A Mn_Zn center in zinc-blende SZn in F-43m was studied in DFT (r2SCAN), where its distance from the Mn atom to its nearest neighbour, S (charge 0) equals 2.40 Å and its displacement of the Mn atom from the lattice site (charge 0) equals 0.01 Å.